{"formula": "Al₃Ta", "sg": "I4/mmm", "case": "D022 structure, in tension along [001], other stresses relaxed", "xc": "DFT-r2SCAN", "remark": "not checked against measurements; in r2SCAN an instability sets in before the peak", "engineering tensile strain at the peak stress [%]": 25}
{"formula": "H:Si₀.₅Ge₀.₅(100)-(2×1) with both atoms of every dimer singly H-terminated", "case": "Cl atom (bonded to Ge of the surface) of reacted SOCl2 (split into ClOS (on Si) and Cl (on Ge)), adsorbate coverage of 0.82 per nm²", "xc": "HSE06 ΔSCF on r2SCAN+rVV10 geometries", "remark": "not checked against measurements; one random arrangement of the alloy; other products may be lower", "core-level Cl 2p3/2 binding-energy shift (relative to Cl bonded to S in gaseous SOCl2) [eV]": -3.15}
{"formula": "Ni", "sg": "Fm-3m", "case": "solute Cd on the (100) surface, unreconstructed, with the step along [011], on the vicinal (9 -1 1) surface with terraces 11.0 Å wide, one Cd per 7.3 Å of step, with Cd in place of a top-layer Ni atom in the terrace's middle", "xc": "DFT-PBEsol", "height above the unrelaxed terrace [Å]": 0.54, "shortest Cd-Ni distance [Å]": 2.58}
{"formula": "diamond-cubic Ge", "sg": "Fd-3m", "case": "B on Ge's site next to interstitial O, in its lowest form at each charge", "xc": "DFT-HSE06", "change in formation energy at a hydrostatic volume change of -1.5% (charge -1, Fermi level at the valence band top) [meV]": -31, "change in formation energy at a hydrostatic volume change of +1.5% (charge -1, Fermi level at the valence band top) [meV]": 27, "change in formation energy at -2% biaxial strain in the (001) plane in the most favourable orientation (charge -1, Fermi level at the valence band top) [meV]": -171, "change in formation energy at +2% biaxial strain in the (001) plane in the most favourable orientation (charge -1, Fermi level at the valence band top) [meV]": -151, "change in formation energy at -1% strain under uniaxial stress along [110] in the most favourable orientation (charge -1, Fermi level at the valence band top) [meV]": -126, "change in formation energy at +1% strain under uniaxial stress along [110] in the most favourable orientation (charge -1, Fermi level at the valence band top) [meV]": -83}
{"formula": "amorphous Si₃N₄, surface groups: 4.3 NH₂/nm² + 4.3 NH/nm²", "case": "reaction N-H* + Hf(NMe2)4 → N-Hf(NMe2)3* + HNMe2 (Hf(NMe2)4 = tetrakis(dimethylamido)hafnium) at a full inhibitor layer of CF3COOH (bound by CF3COOH + NH2* → C2O2F3* + NH3; 3.4 per nm²), surface cell area 1.16 nm²", "xc": "optB88-vdW//r2SCAN+rVV10", "remark": "not checked against measurements; its edge-sharing tetrahedra may be unusually reactive; one patch of a glass that a learned potential made; the slab has a lower form", "transition-state energy (relative to the separated reactants) [eV]": 0.38, "activation barrier (from the adsorbed state) [eV]": 1.49, "shift of the transition-state energy by the inhibitor (inhibited less uninhibited surface, each at its best site) [eV]": 1.32, "reaction energy (from the separated reactants to the adsorbed products) [eV]": 0.30, "reaction energy (from the separated reactants to the separated products) [eV]": -0.56}
{"formula": "the reaction Si(CH3)(N(C(CH3)(NCH3))(CH3))* → Me-amd* + SiCH3* on Ru(0001)", "case": "Me-amd: N,N'-dimethylacetamidinate", "xc": "RPBE//rev-vdW-DF2", "remark": "not checked against measurements", "reaction energy (each species adsorbed separately) [eV]": -0.51}
{"formula": "TiO₂ (anatase, 8 f.u. cell, 1 Hf in place of Ti)", "case": "monodomain P4̄2m phase under -2% (001) epitaxial strain, ideal anatase axes chosen so that a ≤ b, 0 K, lattice vectors fixed", "xc": "DFT-PBEsol", "remark": "the same calculation in r2SCAN+rVV10 missed its lab check; its symmetry isn't settled", "permittivity between fields of ±1 MV/cm (normal to the film)": 26.4, "polarization induced by 1 MV/cm (normal to the film) [μC/cm²]": 2.25, "energy density stored at 1 MV/cm (normal to the film) [J/cm³]": 1.12}
{"formula": "gas-phase reaction Ag(dmap) → Ag + dmap", "case": "dmap: 1-dimethylamino-2-propoxo", "xc": "PBE0-D3(BJ)", "Ag-O distance to the leaving ligand in the reactant [Å]": 2.098, "Ag-N distance to the leaving ligand in the reactant [Å]": 2.427, "total Wiberg-Mayer bond order to the leaving ligand": 0.64, "Bader charge on the leaving ligand in the reactant [e]": -0.56, "electronic dissociation energy to unrelaxed fragments [kJ/mol]": 223}
{"formula": "Mg-substituted wurtzite ZnO (41.7% cation-site substitution)", "case": "cell and ions relaxed to zero stress, single Zn₂₈Mg₂₀O₄₈ SQS cell", "xc": "DFT (LDA)", "remark": "the same calculation in r2SCAN+rVV10 missed its lab check", "optical permittivity perpendicular to c": 3.84, "optical permittivity along c": 3.92}
{"formula": "gas-phase reaction SiH(CH3)3 → SiH(CH3)2 + CH3", "xc": "r2SCAN-D4//PBE0-D3(BJ)", "remark": "not checked against measurements", "reaction enthalpy at 298 K [kJ/mol]": 352.7}
{"formula": "gaseous GeH3Cl", "case": "name: chlorogermane", "xc": "ωB97M-V//ωB97X-D3(BJ)", "Ge 4p share of the extra electron's orbital in the relaxed anion [%]": 47, "Cl 3p share of the extra electron's orbital in the relaxed anion [%]": 22, "Ge 4s share of the extra electron's orbital in the relaxed anion [%]": 16, "H 1s share of the extra electron's orbital in the relaxed anion [%]": 12, "root-mean-square radius of the extra electron's orbital in the relaxed anion [Å]": 2.1}
{"formula": "YF₃ (010) surface", "case": "reaction Y(py)* + 3 F* → Y vacancy + YF3(py)(g) (py = pyridine) at a top Y atom (originally bonded to 8 F), 1.66 nm² supercell", "xc": "RPBE//r2SCAN+rVV10", "remark": "not checked against measurements", "desorption energy of the etch product [eV]": 2.52}
{"formula": "amorphous Ga-Zn oxide (Ga:Zn = 1:1)", "case": "O atom (bonded to 1 Ga and 3 Zn; 2.88 Å from the defect) at an O vacancy holding one H (charge -1; as H on metal; the missing O was bonded to 2 Ga and 2 Zn; nearest metals Ga at 1.5 Å, Ga at 1.6 Å, Zn at 1.9 Å, Zn at 2.4 Å and Zn at 2.9 Å)", "xc": "LAK on r2SCAN geometries", "remark": "such values missed their lab check; a learned potential made the glass; metals trap two of the electrons, and in HSE06 such forms are almost never as stable as charge +1", "quadrupole coupling C_Q of ¹⁷O [MHz]": 3.67}
{"formula": "a bilayer of WSSe (Se-W-S from the bottom) on WSSe (S-W-Se from the bottom) midway between AbA BcB and AbA CaC stacking", "case": "sites lettered from the bottom, anions in capitals", "xc": "r2SCAN+rVV10", "remark": "not checked against measurements", "energy relative to AbA BcB stacking [meV per unit cell]": 12.68, "interlayer spacing between the facing atomic planes [Å]": 3.429}
{"formula": "the reaction TaCl3* → TaCl2* + Cl* on Si-terminated TaSi2(10-12)", "xc": "rev-vdW-DF2", "remark": "the saddle is mainly another motion than the bond's breaking", "Ta-Cl distance in the transition state (breaking bond) [Å]": 2.43, "magnitude of the transition state's imaginary frequency (rigid slab) [cm-1]": 37, "net Bader charge on the adsorbate in the transition state [e]": -0.17, "zero-point correction to the forward barrier [eV]": -0.01}
{"formula": "dissociative electron attachment to gas-phase C₂H₅ forming CH₂⁻ and CH₃", "case": "parent molecule: ethyl radical", "xc": "ωB97M-V//ωB97X-D3(BJ)", "remark": "not checked against measurements", "thermochemical threshold energy at 0 K [eV]": 3.63}
{"formula": "amorphous In-Ga-Zn-O (In:Ga:Zn = 2:3:1)", "case": "O atom (bonded to 1 In and 2 Ga; 3.91 Å from the defect) at interstitial H (charge -1; as H on metal; nearest metals Ga at 1.6 Å, In at 2.2 Å, Ga at 3.0 Å, Zn at 3.0 Å and Ga at 3.3 Å)", "xc": "LAK on r2SCAN geometries", "remark": "such values missed their lab check; a learned potential made the glass; usually not the lowest form at this charge; includes a lasting rearrangement of the glass", "quadrupole coupling C_Q of ¹⁷O [MHz]": 4.37}
{"formula": "amorphous Ga-Zn oxide (Ga:Zn = 5:1)", "case": "O atom (neighbours Ga at 1.88 Å (which has 4 O), Ga at 1.92 Å (5 O), Zn at 1.93 Å (5 O); 2.4 Å from the defect) at interstitial H (charge -1; as H on metal; nearest metals Ga at 1.7 Å, Ga at 2.0 Å, Ga at 2.5 Å, Zn at 2.9 Å and Ga at 3.1 Å)", "xc": "DFT-r2SCAN", "remark": "not checked against measurements; a learned potential made the glass; usually not the lowest form at this charge; without the cell's charged background, about 0.2 eV higher per unit of positive charge; with the core hole its sign may differ", "initial-state O 1s binding-energy shift (relative to its element's mean in the defect-free film) [eV]": -0.78, "initial-state O 1s binding-energy shift (relative to the same atom without the defect) [eV]": -0.73}
{"formula": "amorphous InGaZnO4 (cooled at 270 K/ps)", "case": "O atom (neighbours Ga at 1.98 Å (which has 6 O), Ga at 1.99 Å (4 O), In at 2.26 Å (5 O), In at 2.47 Å (5 O); 2.49 Å from the defect) at an O vacancy holding one H (charge -1; as H on metal; the missing O was bonded to 1 In, 1 Ga and 2 Zn; nearest metals Ga at 1.9 Å, In at 2.2 Å, Zn at 2.2 Å, Zn at 2.7 Å and Zn at 3.6 Å)", "xc": "DFT-r2SCAN", "remark": "such values missed their lab check; a learned potential made the glass; it may ionize in a larger cell; metals trap two of the electrons, and in HSE06 such forms are almost never as stable as charge +1", "quadrupole coupling C_Q of ¹⁷O [MHz]": 3.33, "field-gradient asymmetry η": 0.68}
{"formula": "In-substituted wurtzite GaN (33.3% cation-site substitution)", "case": "Ga₃₂In₁₆N₄₈ SQS (one configuration), (0001) film strained biaxially by +2%, homogeneous +P to -P or reverse switching through the layered hexagonal structure", "xc": "DFT-PBEsol", "remark": "not checked against measurements", "switching barrier [meV per formula unit]": 409.1, "energy of the reversed state relative to the start, with the dopants left in place [meV per formula unit]": 0.2, "spontaneous polarization (half the charge switched along c) [μC/cm²]": 116.3}
{"formula": "the reaction Al(CH3CH(CH2)CH3)2* + TiF4* → Al(CH3CH(CH2)CH3)2F* + TiF3* on Al-terminated Al3Ti(110)", "xc": "harmonic transition-state theory on rev-vdW-DF2", "remark": "this method missed its lab check on barriers; the barrier may be too low, as DFT didn't follow the whole path", "log10 of the forward rate constant in s⁻¹ (200 °C, per site at unit coverages)": 1.2, "log10 of the forward rate constant in s⁻¹ (300 °C, per site at unit coverages)": 3.3, "log10 of the forward rate constant in s⁻¹ (400 °C, per site at unit coverages)": 4.8, "log10 of the backward rate constant in s⁻¹ (300 °C, per site at unit coverages)": 7.6}
{"formula": "tetragonal (P42/nmc) Hf₀.₅Zr₀.₅O₂:Dy with Dy at a cation-site fraction of 6.25% and compensating V_O at an O-site fraction of 1.56%", "case": "cell and ions relaxed to zero stress, single Hf₁₅Zr₁₅Dy₂O₆₃ SQS cell", "xc": "r2SCAN+rVV10", "remark": "this method missed its lab check", "mean static permittivity (at fixed strain)": 46.9, "lowest principal static permittivity (at fixed strain)": 20.7, "middle principal static permittivity (at fixed strain)": 54.3, "highest principal static permittivity (at fixed strain)": 65.7}
{"formula": "amorphous In-Ga oxide (In:Ga = 1:5)", "case": "H atom (neighbours Ga at 1.57 Å (which has 4 O); nearest O at 2.74 and 2.82 Å) at an O vacancy holding one H (charge -1; as H on metal; the missing O was bonded to 1 In and 2 Ga; nearest metals Ga at 1.9 Å, In at 2.0 Å, Ga at 2.4 Å, Ga at 3.4 Å and Ga at 3.6 Å)", "xc": "HSE06 on r2SCAN geometries", "remark": "such values missed their lab check, which had only other elements; a learned potential made the glass; metals trap two of the electrons, and in HSE06 such forms are almost never as stable as charge +1", "quadrupole coupling C_Q of ²H [MHz]": 0.072, "field-gradient asymmetry η": 0.06}
{"formula": "reaction Al(CH3CH(CH2)CH3)2* + TiCpCl3* → Al(CH3CH(CH2)CH3)2Cl* + TiCpCl2* on Al-terminated γ-TiAl(110)", "xc": "rev-vdW-DF2", "remark": "this method puts whole depositions too far uphill", "reaction energy (each species adsorbed separately) [eV]": -1.01}
{"formula": "the reaction MoBr4(g) + 2 H2O(g) → Mo(s) + O2(g) + 4 HBr(g)", "xc": "CCSD(T) with measured sublimation enthalpies", "reaction enthalpy at 298 K [eV]": 4.92}
{"formula": "gas-phase dissociative electron attachment e⁻ + SnCl3(dmae) → SnCl2(dmae)⁻ + Cl", "case": "dmae: 2-dimethylaminoethoxo", "xc": "r2SCAN-D4//ωB97X-D3(BJ)", "remark": "not checked against measurements", "thermochemical threshold energy at 0 K [eV]": 0.62}
{"formula": "the reaction AlClI3* → AlClI2* + I* on Al/Ir-terminated IrAl(110)", "xc": "harmonic transition-state theory on RPBE//rev-vdW-DF2", "remark": "the saddle has no imaginary mode on a rigid slab; further bonds break past the saddle", "log10 of the backward rate constant in s⁻¹ (300 °C, per site at unit coverages)": 6.1}
{"formula": "a-In-Ga-O (cation ratio In:Ga = 3:1)", "case": "O atom (bonded to 4 In; 2.20 Å from the defect) at interstitial H (charge -1; as H on metal; nearest metals In at 1.8 Å, In at 2.2 Å, In at 2.5 Å, In at 3.0 Å and In at 3.1 Å)", "xc": "DFT-r2SCAN", "remark": "not checked against measurements; a learned potential made the glass; usually not the lowest form at this charge; without the cell's charged background, about 0.2 eV higher per unit of positive charge; with the core hole its sign may differ", "initial-state O 1s binding-energy shift (relative to its element's mean in the defect-free film) [eV]": -0.03, "initial-state O 1s binding-energy shift (relative to the same atom without the defect) [eV]": -0.14}
{"formula": "TeZn", "case": "Ag_Zn", "xc": "r2SCAN+rVV10", "Bader charge of the Ag atom (defect charge 0) [e]": 0.11, "Bader charge of the Ag atom (defect charge -1) [e]": 0.09}
{"formula": "VZn₃", "sg": "Pm3̄m", "xc": "r2SCAN+rVV10//rev-vdW-DF2", "remark": "not checked against measurements", "harmonic free energy of formation at 200 °C [eV/atom]": -0.054, "harmonic free energy of formation at 300 °C [eV/atom]": -0.045, "harmonic free energy of formation at 400 °C [eV/atom]": -0.036}
{"formula": "amorphous Hf2Si2O5N2", "case": "reaction Si-N + H2O → Si-OH + H-N of one molecule with one Si-N bond, at one 1.78 Å bond picked for a low transition state and for a low product, with the attacked Si bonded to 3 O and 1 N, and the leaving N to 3 Si at angles of 116° and 120° to the bond", "xc": "PBE0-D3(BJ) on r2SCAN+rVV10 geometries", "remark": "the same calculation in r2SCAN+rVV10 missed its lab check on reaction energies; a learned potential made the glass; the search is unsure in glasses with a metal", "reaction energy (from the free gas and the empty glass, negative if favourable) [eV]": -2.32}
{"formula": "amorphous In-Ga-Zn-O (In:Ga:Zn = 3:1:1)", "case": "O atom (bonded to 1 Ga and 2 Zn; 2.97 Å from the defect) at an O vacancy (charge +2; the missing O was bonded to 2 In and 1 Zn; nearest metals In at 2.6 Å, In at 2.6 Å, Zn at 2.9 Å, Ga at 3.1 Å and In at 3.5 Å)", "xc": "DFT-r2SCAN", "remark": "not checked against measurements; a learned potential made the glass; includes a lasting rearrangement of the glass; without the cell's charged background, about 0.2 eV higher per unit of positive charge; with the core hole its sign may differ", "initial-state O 1s binding-energy shift (relative to its element's mean in the defect-free film) [eV]": 0.12, "initial-state O 1s binding-energy shift (relative to the same atom without the defect) [eV]": 0.23}